Calculated properties

| Compound | Symmetry | Theory | Theoretical band gap [eV] |
|---|---|---|---|
| CdLaCsBr6 | P-31c | DFT-HSE06 | 4.67 |